Calculated properties

Formula; System; Functional; Lowest optical phonon at the zone centre (negative if imaginary) [cm⁻¹]
α-aluminum trihydride; under uniaxial strain of -2% in the [0001] direction; DFT-PBE; 312.2